HfNi7As2 [I4/mmm], (100) surface, 7.4 Å film; r2SCAN+SOC; workfunction: 4.47 eV
tetragonal Ti₂W₂CN [I4̄m2], (100) face, 4.2 Å thick film; DFT-HSE06; workfunction: 3.92 eV
TiV2WN2 [Imm2], (100) surface, 7.9 Å film; SCAN+rVV10; workfunction: 3.80 eV
HfPd₂Sn, (110) slab, around 9 Å in thickness; DFT (LDA); workfunction: 4.48 eV
cubic MgZrPdZn [F4̄3m], (110) face, 9.2 Å thick film; HISS; workfunction: 3.96 eV
WPd₃, (100) slab, t_film ≈ 9 Å, surface ∥ parent {0001}_hex, Au replacing the outermost Pd; DFT-PBEsol; workfunction: 5.22 eV
hexagonal ScV₂B₆ [P6/mmm], (101̄0) face, 13.6 Å thick film; MVS; workfunction: 5.65 eV
cubic ScZrZn₂ [Fm3̄m], (110) face, 11.6 Å thick film; HSE12s+SOC; workfunction: 4.02 eV